Crystal & Symmetry & Functional & Formation energy [eV atom⁻¹] \\
\hline
KPdF3 & Pm-3m & r²SCAN & -2.1 \\